Calculated properties

Mn3VTe8 in R-3m, no. 166
functional: r2SCAN+rVV10
atomic volume: 26.9 Å³ per atom